Computed values

formula & system & method & remark & result \\
\hline
O interstitial near the m-HfO2(001)/a-SiO2 interface & 6.3 Å into the monoclinic HfO2 from interface 1, bonded to 3 Hf + 1 O at charge +2, bonded to 3 Hf at charge -2 & hybrid DFT (HSE06) & one site in one model & net spin moment of the cell at charge 0 0.00 Bohr magnetons; closest-neighbor bond length of the O atom, to another O, charge state 0 1.453 angstrom; net atomic charge on the O atom from IAO population analysis, charge state 0 -0.40 e \\
near-interface O interstitial in HfSiO4/Si(001) & 0.5 Å into the Si from interface 2, the lower (001) face of Si against HfSiO4, bonded to 3 Si at charge +2, bonded to 2 Si at charge -2 & hybrid DFT (HSE06) & one site in one model; its depth differs with its charge & net spin moment of the cell at charge +2 0.00 Bohr magnetons; distance from the O atom to its nearest bonded neighbor, Si, in the +2 charge state 1.801 angstrom; net atomic charge on the O atom from IAO population analysis, charge state +2 -0.79 e \\
oxygen vacancy near the HfO2/GaAs(110) interface & 0.8 Å into the amorphous HfO2 from interface 1, the upper (110) face of GaAs against HfO2, at a site bonded to 1 Ga + 2 Hf & hybrid DFT (HSE06) & one site in one model & net spin moment of the cell at charge +2 0.00 Bohr magnetons; shortest Ga-Hf distance across the vacancy in charge state +2 3.80 angstrom \\
an As vacancy with added O near the interface of Al2O3 on As-terminated In0.5Ga0.5As(001) & 1.1 Å into the In0.5Ga0.5As from interface 1, the upper As-terminated (001) face of In0.5Ga0.5As against Al2O3 & hybrid DFT (HSE06) & one site in one model & net spin moment of the cell at charge +1 0.00 Bohr magnetons; distance from the O atom to its nearest bonded neighbor, Al, in the +1 charge state 1.706 angstrom; net atomic charge on the O atom from IAO population analysis, charge state +1 -0.92 e \\
interstitial H near the SiO2 interfaces with the +c and −c polar faces of 4H-SiC (interface model 3) & 1.7 Å into the 4H-SiC from interface 1, the Si face, (0001), of 4H-SiC against SiO2, bonded to 1 C at charge +1, bonded to 3 Si at charge -1 & hybrid DFT (HSE06) & one site in one model & net spin moment of the cell at charge +1 0.00 Bohr magnetons; distance from the H atom to its nearest bonded neighbor, C, in the +1 charge state 1.114 angstrom; net atomic charge on the H atom from IAO population analysis, charge state +1 0.12 e \\
O monovacancy near the interface of SnO(001) capped with amorphous Al2O3 & 6.1 Å into the amorphous Al2O3 from interface 2, at a site bonded to 3 Al & HSE06+D3(BJ) & one site in one model & net spin moment of the cell at charge +1 1 Bohr magnetons; smallest Al-Al interatomic distance across the vacant site (charge state +1) 3.35 angstrom; maximum on-site spin moment from Hirshfeld partitioning, on Al, charge state +1 0.39 Bohr magnetons \\
free-standing 2H-WS2 monolayer with an Nb interstitial inside the layer & - & hybrid DFT (HSE06) & the same atoms are lower as another defect; such sites, shapes and spins missed their lab check & spin magnetic moment per supercell, charge state -1 0.0 Bohr magnetons; Nb–W bond length to the nearest neighbor (q = -1) 2.28 angstrom; Bader charge of Nb for the defect in charge state -1 1.31 e \\
N vacancy near the interface of SiO2 on the polar faces of Al0.25Ga0.75N & 3.9 Å into the Al0.25Ga0.75N from interface 1, the metal face, (0001), of Al0.25Ga0.75N against SiO2, at a site bonded to 2 Al + 2 Ga & hybrid DFT (HSE06) & one site in one model & net spin moment of the cell at charge +2 1 Bohr magnetons; shortest Al-Ga distance across the vacancy in charge state +2 3.49 angstrom; maximum on-site spin moment from Hirshfeld partitioning, on Ga, charge state +2 0.17 Bohr magnetons \\
W vacancy near the interface of a-HfO2 on single-layer WS2 & 3.1 Å into the monolayer WS2 from interface 2, at a site bonded to 6 S & HSE06+D3(BJ) & one site in one model; the carrier is trapped on other atoms nearby & net spin moment of the cell at charge +1 1 Bohr magnetons; smallest S-S interatomic distance across the vacant site (charge state +1) 2.88 angstrom; maximum on-site spin moment from Hirshfeld partitioning, on W, charge state +1 0.30 Bohr magnetons \\
an N vacancy with added 2 H near the interface of pseudomorphic Al0.25Ga0.75N on GaN(0001) & 1.0 Å into the Al0.25Ga0.75N from interface 1, the Ga face, (0001), of GaN against Al0.25Ga0.75N & hybrid DFT (HSE06) & one site in one model & net spin moment of the cell at charge -1 0.00 Bohr magnetons \\
N on O's site with added F near the interface of amorphous SiO2 on amorphous InGaZnO4 & 3.0 Å into the amorphous InGaZnO4 from interface 1 & hybrid DFT (HSE06) & one site in one model & net spin moment of the cell at charge 0 0.00 Bohr magnetons \\
O-vacancy defect near the interface of an amorphous La2O3 film on amorphous SiO2 & 0.8 Å into the amorphous La2O3 from interface 2, at a site bonded to 3 La + 1 Si & hybrid DFT (HSE06) & one site in one model & net spin moment of the cell at charge 0 0.00 Bohr magnetons; shortest Si-La distance across the vacancy in charge state 0 3.25 angstrom \\
a Mo vacancy near the interface of amorphous SiO2 on monolayer MoS2 & 3.1 Å into the monolayer MoS2 from interface 1, at a site bonded to 6 S & HSE06+D3(BJ) & one site in one model; the carrier is trapped on other atoms nearby; a broken-symmetry spin state & net spin moment of the cell at charge -2 0.00 Bohr magnetons; smallest S-S interatomic distance across the vacant site (charge state -2) 2.02 angstrom; maximum on-site spin moment from Hirshfeld partitioning, on Mo, charge state -2 -0.26 Bohr magnetons \\
Zr on Si's site near the interface of orthorhombic Hf0.5Zr0.5O2(100) on amorphous SiO2 & 1.5 Å into the amorphous SiO2 from interface 1, at a site bonded to 4 O & hybrid DFT (HSE06) & one site in one model & net spin moment of the cell at charge -2 0.00 Bohr magnetons; distance from the Zr atom to its nearest bonded neighbor, O, in the -2 charge state 1.908 angstrom; net atomic charge on the Zr atom from IAO population analysis, charge state -2 1.52 e \\
In-vacancy defect near the interface of pseudomorphically strained In0.5Ga0.5As on InP(001) & 0.8 Å into the InP from interface 1, at a site bonded to 2 As + 2 P & hybrid DFT (HSE06) & one site in one model & net spin moment of the cell at charge -3 0.00 Bohr magnetons; smallest As-As interatomic distance across the vacant site (charge state -3) 3.61 angstrom \\
near-interface N vacancy complexed with 2 H atoms at Si3N4/Si(001) & 3.7 Å into the amorphous Si3N4 from interface 1 & hybrid DFT (HSE06) & one site in one model & net spin moment of the cell at charge 0 1 Bohr magnetons; maximum on-site spin moment from Hirshfeld partitioning, on Si, charge state 0 0.29 Bohr magnetons \\
single C atom on pristine freestanding graphene & at the transition state for passing through & r²SCAN+rVV10 & bonds of the sheet break open; changing places with one of the sheet's atoms may be far easier; changing places with one of the sheet's atoms is probably far easier & total magnetic moment μ_tot (spin contribution) 0.00 Bohr magnetons \\
a Si vacancy near the interface of SiO2 on Si(001) (model 3) & 2.1 Å into the Si from interface 1, at a site bonded to 4 Si & hybrid DFT (HSE06) & one site in one model; the defect moves or rebonds away from this site; its rebonding leaves an atom further out short of a bond & net spin moment of the cell at charge -1 1 Bohr magnetons; smallest Si-Si interatomic distance across the vacant site (charge state -1) 2.39 angstrom; maximum on-site spin moment from Hirshfeld partitioning, on Si, charge state -1 0.55 Bohr magnetons \\
an O vacancy near the interface of Al2SiO5 on GaN(0001) & 4.0 Å into the amorphous Al2SiO5 from interface 1, the Ga face, (0001), of GaN against Al2SiO5, at a site bonded to 2 Al + 1 Si & hybrid DFT (HSE06) & one site in one model & net spin moment of the cell at charge 0 0.00 Bohr magnetons; shortest Si-Al distance across the vacancy in charge state 0 2.55 angstrom \\
F-decorated N dangling bond with two Si neighbours near the interface of Si3N4 on the polar surfaces of GaN & 2.5 Å into the amorphous Si3N4 from interface 2, the N face, (000-1), of GaN against Si3N4 & hybrid DFT (HSE06) & one site in one model; the passivant doesn't stay bonded at the defect; the defect moves or rebonds away from this site & net spin moment of the cell at charge 0 0.00 Bohr magnetons; distance from the F atom to its nearest bonded neighbor, Si, in the 0 charge state 1.590 angstrom; net atomic charge on the F atom from IAO population analysis, charge state 0 -0.52 e \\